Computed values

| compound | case | functional | remark | initial-state Ga 1s binding-energy shift (relative to its element's mean in the defect-free film) [eV] | initial-state Ga 1s binding-energy shift (relative to the same atom without the defect) [eV] |
|---|---|---|---|---|---|
| amorphous Ga2O3 | Ga atom (bonded to 5 O; 3.21 Å from the defect) at interstitial H (charge -1; as a hydroxyl; nearest metals Ga at 2.3 Å, Ga at 2.5 Å, Ga at 2.6 Å, Ga at 2.9 Å and Ga at 3.2 Å) | DFT (r2SCAN) | not checked against measurements; a learned potential made the glass; metals trap two of the electrons, and in HSE06 such forms are almost never as stable as charge +1; includes a lasting rearrangement of the glass; without the cell's charged background, about 0.2 eV higher per unit of positive charge; with the core hole its sign may differ | 0.41 | 0.10 |
| low-density a-InGaZnO₄ (ρ = 5.24 g/cm³) | Ga atom (bonded to 4 O; 3.77 Å from the defect) at an O vacancy holding one H (charge -1; as H on metal; the missing O was bonded to 2 Ga and 2 Zn; nearest metals Ga at 1.8 Å, Zn at 2.5 Å, Ga at 2.9 Å, In at 3.3 Å and Zn at 3.5 Å) | DFT (r2SCAN) | not checked against measurements; a learned potential made the glass; it may ionize in a larger cell; metals trap two of the electrons, and in HSE06 such forms are almost never as stable as charge +1; includes a lasting rearrangement of the glass; without the cell's charged background, about 0.2 eV higher per unit of positive charge; with the core hole its sign may differ | -0.55 | -0.22 |
| a-InGaZnO (In:Ga:Zn = 2:1:1) | Ga atom (bonded to 4 O; 3.12 Å from the defect) at interstitial H (charge -1; as H on metal; nearest metals Ga at 1.7 Å, Ga at 1.7 Å, Ga at 2.8 Å, Ga at 3.1 Å and Zn at 3.3 Å) | DFT (r2SCAN) | not checked against measurements; a learned potential made the glass; usually not the lowest form at this charge; without the cell's charged background, about 0.2 eV higher per unit of positive charge; with the core hole its sign may differ | 0.07 | -0.49 |
| a-InGaZnO (In:Ga:Zn = 1:3:2) | Ga atom (bonded to 4 O; 3.96 Å from the defect) at an O vacancy (charge 0; the missing O was bonded to 2 Ga and 1 Zn; nearest metals Ga at 1.5 Å, Ga at 1.8 Å, Zn at 2.7 Å, Ga at 3.4 Å and Zn at 3.5 Å) | DFT (r2SCAN) | not checked against measurements; a learned potential made the glass; with the core hole its sign may differ | 0.26 | 0.25 |
| a-InGaZnO (In:Ga:Zn = 1:1:4) | Ga atom (bonded to 4 O; 3.81 Å from the defect) (the higher in shift of 2 such) at interstitial H (charge -1; as H on metal; nearest metals Zn at 1.6 Å, Zn at 1.7 Å, Zn at 2.9 Å, Ga at 3.2 Å and In at 3.5 Å) | DFT (r2SCAN) | not checked against measurements; a learned potential made the glass; usually not the lowest form at this charge; includes a lasting rearrangement of the glass; without the cell's charged background, about 0.2 eV higher per unit of positive charge; with the core hole its sign may differ | 0.22 | -0.23 |
| a-Ga-Zn-O (cation ratio Ga:Zn = 1:1) | Ga atom (bonded to 5 O; 2.83 Å from the defect) at an O vacancy holding one H (charge -1; as H on metal; the missing O was bonded to 2 Ga and 2 Zn; nearest metals Ga at 1.3 Å, Zn at 1.8 Å, Zn at 2.1 Å, Zn at 3.2 Å and Zn at 3.4 Å) | DFT (r2SCAN) | not checked against measurements; a learned potential made the glass; metals trap two of the electrons, and in HSE06 such forms are almost never as stable as charge +1; without the cell's charged background, about 0.2 eV higher per unit of positive charge; with the core hole its sign may differ | 0.30 | 0.16 |
| amorphous In-Ga-Zn oxide (In:Ga:Zn = 3:2:1) | Ga atom (bonded to 5 O; 3.98 Å from the defect) at interstitial H (charge +1; as a hydroxyl; nearest metals In at 2.4 Å, In at 2.6 Å, Ga at 2.6 Å, Ga at 2.6 Å and Zn at 2.7 Å) | DFT (r2SCAN) | not checked against measurements; a learned potential made the glass; without the cell's charged background, about 0.2 eV higher per unit of positive charge; with the core hole its sign may differ | 0.00 | 0.03 |
| a-In-Ga-O (cation ratio In:Ga = 1:5) | Ga atom (neighbours O at 1.92, 1.98, 1.99 and 2.02 Å; H at 1.61 Å; nearest metal Ga at 2.90 Å; 1.61 Å from the defect) at an O vacancy holding one H (charge -1; as H on metal; the missing O was bonded to 3 Ga; nearest metals Ga at 1.9 Å, Ga at 2.0 Å, Ga at 2.6 Å, Ga at 3.2 Å and Ga at 3.4 Å) | DFT (r2SCAN) | not checked against measurements; a learned potential made the glass; metals trap two of the electrons, and in HSE06 such forms are almost never as stable as charge +1; without the cell's charged background, about 0.2 eV higher per unit of positive charge; with the core hole its sign may differ | -0.14 | -0.08 |
| a-InGaZnO (In:Ga:Zn = 3:1:1) | Ga atom (bonded to 5 O; 3.76 Å from the defect) at an O vacancy (charge 0; the missing O was bonded to 3 In; nearest metals In at 1.7 Å, In at 2.0 Å, In at 2.6 Å, Zn at 3.3 Å and In at 3.6 Å) | DFT (r2SCAN) | not checked against measurements; a learned potential made the glass; with the core hole its sign may differ | -0.35 | -0.10 |
| a-InGaZnO (In:Ga:Zn = 1:3:6) | Ga atom (neighbours O at 1.82, 1.84, 1.85 and 1.89 Å; nearest metal Zn at 2.85 Å; 2.38 Å from the defect) at interstitial H (charge +1; as a hydroxyl; nearest metals Ga at 2.4 Å, Zn at 2.4 Å, Ga at 2.6 Å, In at 2.9 Å and Ga at 3.1 Å) | DFT (r2SCAN) | not checked against measurements; a learned potential made the glass; without the cell's charged background, about 0.2 eV higher per unit of positive charge; with the core hole its sign may differ | 0.05 | 0.51 |
| a-Ga-Zn-O (cation ratio Ga:Zn = 1:2) | Ga atom (bonded to 5 O; 3.73 Å from the defect) at an O vacancy (charge 0; the missing O was bonded to 2 Ga and 1 Zn; nearest metals Ga at 1.5 Å, Ga at 1.6 Å, Zn at 2.0 Å, Zn at 2.7 Å and Zn at 3.6 Å) | DFT (r2SCAN) | not checked against measurements; a learned potential made the glass; with the core hole its sign may differ | 0.07 | -0.07 |
| a-Ga-Zn-O (cation ratio Ga:Zn = 2:1) | Ga atom (with a share of the trapped electrons; neighbours O at 1.88, 1.90 and 1.95 Å; nearest metal Ga at 2.40 Å; 2.98 Å from the defect) at an O vacancy holding one H (charge -1; as H on metal; the missing O was bonded to 3 Ga; nearest metals Ga at 1.9 Å, Ga at 1.9 Å, Ga at 2.3 Å, Zn at 3.2 Å and Ga at 3.3 Å) | DFT (r2SCAN) | not checked against measurements; a learned potential made the glass; metals trap two of the electrons, and in HSE06 such forms are almost never as stable as charge +1; without the cell's charged background, about 0.2 eV higher per unit of positive charge; with the core hole its sign may differ | -0.13 | -0.15 |
| amorphous In-Ga-Zn oxide (In:Ga:Zn = 1:2:1) | Ga atom (with a share of the trapped electrons; neighbours O at 1.83, 1.86 and 1.89 Å; nearest metal In at 2.70 Å; 4.4 Å from the defect) at interstitial H (charge -1; as a hydroxyl; nearest metals In at 2.6 Å, Ga at 2.6 Å, In at 2.6 Å, Ga at 2.9 Å and Ga at 3.3 Å) | DFT (r2SCAN) | not checked against measurements; a learned potential made the glass; metals trap two of the electrons, and in HSE06 such forms are almost never as stable as charge +1; includes a lasting rearrangement of the glass; without the cell's charged background, about 0.2 eV higher per unit of positive charge; with the core hole its sign may differ | 0.34 | 0.39 |
| a-In-Ga-O (cation ratio In:Ga = 3:1) | Ga atom (neighbours O at 1.86, 1.92, 1.94, 1.98 and 2.04 Å; nearest metal In at 3.07 Å; 2.44 Å from the defect) at interstitial H (charge +1; as a hydroxyl; nearest metals Ga at 2.4 Å, In at 2.5 Å, Ga at 2.5 Å, In at 2.5 Å and In at 2.6 Å) | DFT (r2SCAN) | not checked against measurements; a learned potential made the glass; the structure isn't a minimum in HSE06; without the cell's charged background, about 0.2 eV higher per unit of positive charge; with the core hole its sign may differ | 0.42 | 0.45 |
| a-Ga-Zn-O (cation ratio Ga:Zn = 1:5) | Ga atom (bonded to 4 O; 3.94 Å from the defect) at an O vacancy holding one H (charge -1; as H on metal; the missing O was bonded to 4 Zn; nearest metals Zn at 1.4 Å, Zn at 1.6 Å, Zn at 1.8 Å, Zn at 2.2 Å and Zn at 3.6 Å) | DFT (r2SCAN) | not checked against measurements; a learned potential made the glass; metals trap two of the electrons, and in HSE06 such forms are almost never as stable as charge +1; without the cell's charged background, about 0.2 eV higher per unit of positive charge; with the core hole its sign may differ | 0.33 | 0.22 |
| a-InGaZnO (In:Ga:Zn = 4:1:1) | Ga atom (bonded to 4 O; 3.91 Å from the defect) at an O vacancy holding one H (charge -1; as H on metal; the missing O was bonded to 3 In and 1 Ga; nearest metals In at 1.6 Å, In at 1.7 Å, In at 2.5 Å, In at 3.3 Å and In at 3.4 Å) | DFT (r2SCAN) | not checked against measurements; a learned potential made the glass; it may ionize in a larger cell; metals trap two of the electrons, and in HSE06 such forms are almost never as stable as charge +1; without the cell's charged background, about 0.2 eV higher per unit of positive charge; with the core hole its sign may differ | 0.05 | 0.03 |
| a-InGaZnO (In:Ga:Zn = 2:2:1) | Ga atom (bonded to 4 O; 3.91 Å from the defect) at interstitial H (charge -1; as a hydroxyl; nearest metals Zn at 2.3 Å, Ga at 2.4 Å, Ga at 2.4 Å, In at 2.8 Å and In at 2.9 Å) | DFT (r2SCAN) | not checked against measurements; a learned potential made the glass; it may ionize in a larger cell; metals trap two of the electrons, and in HSE06 such forms are almost never as stable as charge +1; without the cell's charged background, about 0.2 eV higher per unit of positive charge; with the core hole its sign may differ | -0.18 | 0.01 |
| a-InGaZnO (In:Ga:Zn = 2:3:1) | Ga atom (bonded to 4 O and 1 H; to 4 O without the defect; 1.83 Å from the defect) at interstitial H (charge -1; as H on metal; nearest metals In at 1.8 Å, Ga at 1.8 Å, Zn at 2.8 Å, Ga at 3.0 Å and In at 3.1 Å) | DFT (r2SCAN) | not checked against measurements; a learned potential made the glass; usually not the lowest form at this charge; without the cell's charged background, about 0.2 eV higher per unit of positive charge; with the core hole its sign may differ | -0.13 | -0.11 |
| amorphous In-Ga oxide (In:Ga = 1:1) | Ga atom (bonded to 5 O; 2.95 Å from the defect) at an O vacancy holding two H (charge 0; as two H on metals; the missing O was bonded to 1 In and 2 Ga; nearest metals Ga at 1.9 Å, Ga at 2.0 Å, In at 2.2 Å, In at 3.2 Å and Ga at 3.2 Å) | DFT (r2SCAN) | not checked against measurements; a learned potential made the glass; with the core hole its sign may differ | -0.16 | -0.04 |